Simulation summary

loss of a neutral Hf atom from gaseous HfI⁺ to give I⁺ by ωB97M-V//ωB97X-D3(BJ) (remark: not checked against measurements; includes a large, rough spin-orbit shift; spin-contaminated; an atom's spin-orbit lowering may be too small) -> dissociation energy at 0 K 6.82 eV
amorphous 2:2:1 indium-gallium-zinc oxide, Ga atom (bonded to 5 O; 3.36 Å from the defect) at interstitial H (charge -1; as H on metal; nearest metals Zn at 1.6 Å, In at 1.9 Å, In at 3.0 Å, Zn at 3.3 Å and Zn at 3.3 Å) by LAK on r2SCAN geometries (remark: such values missed their lab check; a learned potential made the glass; usually not the lowest form at this charge; includes a lasting rearrangement of the glass) -> quadrupole coupling C_Q of ⁷¹Ga 13.7 MHz
Hf₀.₅Zr₀.₅O₂:Be (Pca2₁, 3.12% cation-site substitution, 1.56% of O sites vacant for charge balance), (111) layer biaxially strained by +2%, one Zr₁₆Hf₁₅BeO₆₃ quasirandom cell, no configurational averaging by LDA (remark: not checked against measurements) -> lattice constant a 5.222 Å, lattice constant b 5.044 Å, lattice constant c 5.057 Å
diffusion of the Si vacancy along the (114)[1-10] symmetric tilt grain boundary in C11b MoSi2 by r2SCAN (remark: not checked against measurements) -> migration barrier (along [1-10]) 0.40 eV, migration barrier (along [22-1]) 2.47 eV, migration barrier in the easiest direction minus the bulk's -0.18 eV, migration barrier in the easiest direction minus the bulk's, plus the segregation energy -2.71 eV
β-Si3N4(0001) with 6.0 NH2 and 6.0 NH per nm², band of the antisymmetric N-H stretch of weakly hydrogen-bonded NH2 bonded to Si (5 modes per cell) at the reacting site after the step N-H* + MoCl5 → N-MoCl4* + HCl, 1.5 nm² cell by r2SCAN+rVV10 (remark: the product may have lower forms) -> mean length of the stretching bonds 1.010 Å, Cartesian force constant between the bond's two atoms (along the bond) 42.2 eV/Å², hydrogen-bond length from H to Cl or N 2.48 Å
A-La₂O₃, Al dopant on a La site, charge +1, spin 1/2, about Cs symmetry, nucleus: La with 7 O at 2.34 to 2.80 Å, 2.8 Å from the atom with the most spin, mean of 2 alike by r2SCAN on HSE06 geometries -> net spin on the atom (in its Voronoi cell) -0.006 electrons
Pb_Se defect in a free-standing 2H-WSe₂ monolayer by HSE06 (remark: a lower bound, as the guest's own compounds aren't counted; not checked against measurements) -> formation energy when neutral (W-rich, with Pb from fcc Pb) 2.09 eV, formation energy when neutral (Se-rich, with Pb from fcc Pb) 3.06 eV
surface reaction Al(N(CH₃)₂)3I(ads) → Al(N(CH₃)₂)3(ads) + I(ads) on Al₃Sc(111) with mixed Al/Sc termination by harmonic transition-state theory on optB88-vdW//rev-vdW-DF2 (remark: the same calculation in rev-vdW-DF2 missed its lab check on barriers) -> log10 of the forward rate constant in s⁻¹ (200 °C) 10.2, log10 of the forward rate constant in s⁻¹ (300 °C) 11.0, log10 of the forward rate constant in s⁻¹ (400 °C) 11.5, log10 of the backward rate constant in s⁻¹ (300 °C, per site at unit coverages) 5.6
a-InGaZnO₄ at a low density of 5.53 g/cm³, O atom (bonded to 1 Ga and 3 Zn; 3.87 Å from the defect) at an O vacancy holding two H (charge 0; as two H on metals; the missing O was bonded to 4 In; nearest metals In at 2.1 Å, In at 2.3 Å, In at 2.3 Å, In at 2.5 Å and Zn at 3.5 Å) by r2SCAN (remark: such values missed their lab check; a learned potential made the glass; the structure isn't a minimum in HSE06) -> quadrupole coupling C_Q of ¹⁷O 4.12 MHz, field-gradient asymmetry η 0.69
gas-phase dissociative ionization e⁻ + AlCl2(StBu) → AlCl2 + StBu⁺ (rearranged) + 2 e⁻ by ωB97M-V//ωB97X-D3(BJ) (remark: not checked against measurements) -> thermochemical threshold energy at 0 K 10.20 eV
bixbyite In₂O₃, P dopant on an In site, C2 site of the In sublattice, net charge +2, 1x10^20 defects per cm^3, ignoring scattering by free electrons and holes by r2SCAN + T-matrix and Boltzmann transport (remark: this method missed its lab check on dopants that give free carriers; the defect's scattering is probably a little low) -> lattice thermal conductivity at 200 K 11.8 W/(m K), lattice thermal conductivity at 400 K 6.70 W/(m K), lattice thermal conductivity at 600 K 4.94 W/(m K)
splitting of Rh(C₂H₅)Cl₂* into co-products RhCl₂* and C₂H₅* on the (111) face of rhodium by rev-vdW-DF2 (remark: this method missed its lab check) -> activation barrier from the adsorbed reactant 0.53 eV
magnesium oxide (MgO) (space group Fm3̄m), interstitial Au by HSE06 (remark: a lower state may be missing; a charge may not be stable; this method missed its lab check on levels) -> zero phonon line (hole capture at charge 0) 5.22 eV, relaxation energy (hole capture at charge 0) 1.52 eV, mean phonon energy (hole capture at charge 0) 55 meV, classical barrier to nonradiative capture (hole capture at charge 0) 2.26 eV, emission peak if radiative (hole capture at charge 0) 3.70 eV, emission width at 300 K (hole capture at charge 0) 0.77 eV
aluminum on the gallium site with added fluorine near the interface of a-Al₂O₃ on a-InGaZnO₄, distance from interface 1 into the amorphous InGaZnO₄: 2.2 Å by r2SCAN (remark: one site in one model; includes a wider rearrangement of the stack; not checked against measurements) -> binding energy (positive if bound) relative to interstitial F 6.3 Å into the amorphous InGaZnO4 (Fermi level at the VBM of amorphous InGaZnO4) -1.20 eV
a single Co adatom on Ag(111), unreacted with the surface by RPBE (remark: the same calculation in r2SCAN+rVV10 missed its lab check) -> binding energy against the free atom (positive if bound) 1.87 eV
sapphire (Al₂O₃), Hf dopant on an Al site, charge state q = 0, spin S = 1/2, defect density 1×10²⁰ cm⁻³ by PBEsol (partly with r2SCAN force constants) + T-matrix and Boltzmann transport (remark: the same calculation in r2SCAN missed its lab check; leaves out scattering by the defect's spin or reorientation; may not be converged in the phonon mesh; the force constants are rough; sensitive to a small gap between the defect's levels) -> lattice thermal conductivity at 300 K (perpendicular to c) 24.9 W/(m K), lattice thermal conductivity at 300 K (along c) 25.7 W/(m K)
In-Ga-O in the amorphous phase (In:Ga at. ratio 1:5), O vacancy (charge +1; the missing O was bonded to 3 Ga; nearest metals Ga at 1.7 Å, Ga at 1.8 Å, Ga at 2.3 Å, Ga at 2.7 Å and Ga at 3.4 Å) by r2SCAN (remark: not checked against measurements; a learned potential made the glass; the structure isn't a minimum in HSE06; this form is never the stable one in HSE06) -> standard deviation of the whole ESR pattern from In, Ga and H hyperfine splittings 64.0 mT, standard deviation of the whole ESR pattern from In, Ga and H hyperfine splittings (without the nucleus that adds most) 31.1 mT, participation ratio of the spin (as a share of a cell of about 180 atoms) 0.045
3C-SiC (space group F-43m), Mo on Si's site, charge +2, no free-carrier scattering by r2SCAN + T-matrix and Boltzmann transport (remark: this method missed its lab check on dopants that give free carriers; the defect's scattering is probably a little low; may not be converged in the phonon mesh; rough, as it's largely extrapolated to long waves) -> lattice thermal conductivity at 300 K (1e21 defects/cm³) 75.5 W/(m K)
the reaction RuF* → Ru* + F* on Ru(0001) precovered with 5.9 I per nm², 1.02 nm² cell by harmonic transition-state theory on r2SCAN+rVV10//rev-vdW-DF2 (remark: the same calculation in rev-vdW-DF2 missed its lab check on clean surfaces' barriers; the barrier may be too high, as the path starts above the reactants' lowest state) -> log10 of the forward rate constant in s⁻¹ (200 °C) 6.3, log10 of the forward rate constant in s⁻¹ (300 °C) 7.5, log10 of the forward rate constant in s⁻¹ (400 °C) 8.4, log10 of the backward rate constant in s⁻¹ (300 °C, per site at unit coverages) 7.7
zinc-blende Si₀.₅Ge₀.₅, interstitial C, ordered-alloy cell, N↑ − N↓ equivalent to 0 μB with defect charge 0 and 1 μB with defect charge -1 by DD-r2SCAN + one-dimensional multiphonon theory with HSE06 coupling (remark: from an extrapolated curve; other routes probably dominate; such values missed their lab check badly, and real capture can be far faster) -> direct multiphonon capture cross-section at 300 K (hole capture at charge -1) 8.8e-23 cm²
the reaction Ta(HN(CH3)2)(N(CH3)2)N* → Ta(N(CH3)2)N* + HN(CH3)2* on N-terminated ε-TaN(10-11) by rev-vdW-DF2 (remark: this method missed its lab check) -> activation barrier from the adsorbed reactant 1.25 eV
gaseous ZrCl2(OtBu)⁻, singlet, anion of: (tert-butoxo)dichlorozirconium by ωB97X-D3(BJ) -> zero-point energy 3.467 eV
polar Pca2₁ phase of Hf₀.₅Zr₀.₅O₂ with 6.25 cat.% Sc and F on 3.12% of anion sites, σ = 0, single SQS configuration, Hf₁₅Zr₁₅Sc₂O₆₂F₂ by r2SCAN+rVV10 -> effective coordination number of Sc 6.9, mean bond length of Sc 2.148 Å, effective coordination number of Hf 6.8, mean bond length of Hf 2.131 Å, effective coordination number of Zr 6.7, mean bond length of Zr 2.144 Å
amorphous 1:3:2 indium-gallium-zinc oxide, H atom (neighbours Ga at 1.57 Å (which has 3 O); nearest O at 2.48 and 2.65 Å) at an O vacancy holding one H (charge -1; as H on metal; the missing O was bonded to 1 In and 3 Ga; nearest metals Ga at 1.8 Å, Ga at 2.2 Å, In at 2.2 Å, Ga at 2.4 Å and Ga at 3.0 Å) by r2SCAN (remark: such values missed their lab check, which had only other elements; a learned potential made the glass; metals trap two of the electrons, and in HSE06 such forms are almost never as stable as charge +1; includes a lasting rearrangement of the glass) -> quadrupole coupling C_Q of ²H 0.074 MHz, field-gradient asymmetry η 0.06